compound; symmetry; theory; lowest optical phonon at the zone centre (negative if imaginary) [cm⁻¹]
Fe3Co3Ni2; P4mm; MACE-MPA-0 (machine-learned potential); 108.0
Y2Pt6B; Fm-3m; PBEsol; 76.19